First-principles data

CdSbO$_2$F (P2$_1$/m), +2% [010] uniaxial strain
functional: HSE06+D3
longest distance from O to its first shell of neighbours: 2.154 Å
mean transverse strain: -1.041 %

Rb$_2$TeBr$_2$Cl$_2$I$_2$ (C2/m), -3% [010] uniaxial strain
functional: evGW0@r2SCAN
computed smallest direct gap: 3.856 eV

AlMg$_2$ (Pnma)
functional: revTPSS
volume: 20.4 Å³/atom

ZrK$_2$I$_4$Br$_2$ (I4/m)
functional: DFT (LDA)
remark: without LO-TO splitting
highest zone-center phonon frequency: 241 cm-1

CoFe$_3$Ta$_2$ (R-3m), 120° spin configuration
functional: DFT (PBEsol)
mean distance to the nearest neighbour: 2.484 Å

MgSe$_2$ (R-3m)
functional: DFT (r2SCAN)
density: 4.083 g/cm³
mean distance to the nearest neighbour: 2.493 Å
lattice constant a: 4.168 Å
lattice constant c: 14.78 Å
mean distance from the Se site to its first shell of neighbours: 2.379 Å

Ni7Sn (P-6m2), -1.2% biaxial strain in the (0001) plane
functional: SCAN+rVV10
density of states within about 0.2 eV of the Fermi level: 0.883 states/eV per atom
spin polarisation near the Fermi level: -58.12 %
largest spin moment on one atom: 0.811 μB

LuSe$_5$ (Cmcm), -3% biaxial strain parallel to (010)
functional: optB88-vdW
density of states within about 0.4 eV of the Fermi level: 0.408 states/eV per atom